Calculations on BaPbHgO2Br2 in Cm with r²SCAN+rVV10 (remark: doubtful) yield a harmonic average of the effective mass of holes over crystal directions of 2.786 m_0.

Calculations on B2NP in Pmn21 with HLE17 yield a harmonic average of the effective mass of holes over crystal directions of 0.405 m_0.

Calculations on Rb2TeS2F4 in C2/m with DFT-r2SCAN (remark: doubtful) yield a harmonic average of the effective mass of holes over crystal directions of 2.602 m_0.

With DFT-PBEsol, we obtain for RbK2NaCl4 in P2/m a harmonic average of the effective mass of holes over crystal directions of 1.504 m_0, a Voigt–Reuss–Hill shear modulus of 9.94 GPa, a Young's modulus (Voigt–Reuss–Hill average) of 25.39 GPa, a Poisson's ratio (Hill) of 0.277 and a longitudinal wave speed cL in a polycrystal of 3.745 km s⁻¹.

Calculations on ZnGe3O4 in Pmm2 with rVV10 yield a harmonic average of the effective mass of holes over crystal directions of 0.831 m_0.

With DFT (LDA), we obtain for AgBi3O6 in P2/m (remark: doubtful) a harmonic average of the effective mass of holes over crystal directions of 2.378 m_0.

Calculations on Ca5OSe4 in I-4m2 with DFT (LDA) (remark: doubtful) yield a harmonic average of the effective mass of holes over crystal directions of 2.541 m_0.

With DFT-r2SCAN, we obtain for ordered In0.2Al0.8As0.8Sb0.2 in R3m a harmonic average of the effective mass of holes over crystal directions of 0.262 m_0.

With MS0, we obtain for MgBe3O4 in Cm (remark: doubtful) a harmonic average of the effective mass of holes over crystal directions of 1.671 m_0.

Calculations on ZnInGaHfN4 in Pm with DFT-r2SCAN (remark: doubtful) yield a harmonic average of the effective mass of holes over crystal directions of 0.421 m_0.

Calculations on strontium lead hafnium oxide (SrPbHf2O6) in Imm2 with DFT-r2SCAN yield a harmonic average of the effective mass of holes over crystal directions of 1.847 m_0.

Calculations on Cd2SiSeS3 in P1 with MGGAC (remark: doubtful) yield a harmonic average of the effective mass of holes over crystal directions of 0.826 m_0.

Calculations on barium strontium cadmium fluoride (BaSrCdF6) in Imm2 with DFT-r2SCAN (remark: doubtful) yield a harmonic average of the effective mass of holes over crystal directions of 4.487 m_0.

Calculations on Hf2SnS4Se2 in Cm with HSE06+D3(BJ) yield a harmonic average of the effective mass of holes over crystal directions of 0.559 m_0 and an alloy formation enthalpy from the Cm parent compounds Sn3S4Se2 and Hf3S4Se2 of 44.87 meV atom⁻¹.

With DFT-PBEsol, we obtain for lanthanum gallium telluride (LaGaTe2) in Pmc21 a harmonic average of the effective mass of holes over crystal directions of 0.305 m_0, a Voigt–Reuss–Hill shear modulus of 34.49 GPa, a Young's modulus (Voigt–Reuss–Hill average) of 85.51 GPa, a maximum phonon frequency at Γ (simulation cell) of 184.0 cm^-1, a Poisson's ratio (Hill) of 0.240 and a longitudinal wave speed cL in a polycrystal of 3.843 km s⁻¹.

Calculations on lead hafnium oxide (Pb2HfO4) in P42/mbc with DFT-r2SCAN yield a harmonic average of the effective mass of holes over crystal directions of 0.999 m_0.

With DFT-r2SCAN, we obtain for AgIn2AsS2 in I-4m2 (remark: doubtful: the gap is so narrow that the bands may be inverted) a harmonic average of the effective mass of holes over crystal directions of 0.128 m_0.

Calculations on H4MgCdO4 in P1 with DFT (LDA) (remark: doubtful) yield a harmonic average of the effective mass of holes over crystal directions of 1.193 m_0.

With DFT-r2SCAN, we obtain for calcium zinc oxide (CaZn7O8) in P3m1 a harmonic average of the effective mass of holes over crystal directions of 0.737 m_0.

Calculations on lutetium indium vanadium oxide (LuInV2O8) in I-4m2 with AM05 yield a harmonic average of the effective mass of holes over crystal directions of 4.924 m_0.

With DFT (LDA), we obtain for KNaO in Cmce (remark: doubtful) a harmonic average of the effective mass of holes over crystal directions of 3.043 m_0.

With MS-B86bl, we obtain for Ca4PBiBrCl in P2/m a harmonic average of the effective mass of holes over crystal directions of 0.447 m_0.

Calculations on Sn3S5Se in Cm with HSE06+D3(BJ) (remark: doubtful) yield a harmonic average of the effective mass of holes over crystal directions of 0.571 m_0.

Calculations on BeCu2GeSeS3 in Cm with DFT-HSE06 yield a harmonic average of the effective mass of holes over crystal directions of 0.456 m_0 and an alloy formation enthalpy from the I-42m parent compounds BeCu2GeS4 and BeCu2GeSe4 of 4.848 meV atom⁻¹.

With DFT (LDA), we obtain for barium scandium aluminum oxide (Ba2ScAlO5) in Imma (remark: doubtful) a harmonic average of the effective mass of holes over crystal directions of 0.873 m_0.

With DFT-PBEsol, we obtain for CuGaSTe in I212121 (remark: doubtful: the gap is so narrow that the bands may be inverted) a harmonic average of the effective mass of holes over crystal directions of 0.126 m_0.

With vdW-DF3-opt1, we obtain for potassium aluminum niobium oxide (KAl2NbO6) in C2/m (remark: doubtful) a harmonic average of the effective mass of holes over crystal directions of 1.654 m_0.

With PBEsol+D3, we obtain for ordered Na0.5Li0.5CdI3 in Cm (remark: doubtful) a harmonic average of the effective mass of holes over crystal directions of 0.721 m_0.

With HISS, we obtain for copper titanium telluride (Cu4TiTe4) in I-42m a harmonic average of the effective mass of holes over crystal directions of 0.657 m_0, a Voigt–Reuss–Hill shear modulus of 26.16 GPa, a Young's modulus (Voigt–Reuss–Hill average) of 66.66 GPa, a C11 of 74.57 GPa, a C12 of 34.10 GPa and a C13 of 36.86 GPa.

Calculations on TiHfPtSe6 in P312 with rVV10 (remark: doubtful: the gap is so narrow that the bands may be inverted) yield a harmonic average of the effective mass of holes over crystal directions of 0.313 m_0.

With DFT-PBEsol, we obtain for strontium lutetium sulfide (SrLu2S4) in Fd-3m (remark: doubtful) a harmonic average of the effective mass of holes over crystal directions of 0.963 m_0.

With DFT-r2SCAN, we obtain for Zn2HgSbI3 in Pm a harmonic average of the effective mass of holes over crystal directions of 0.209 m_0.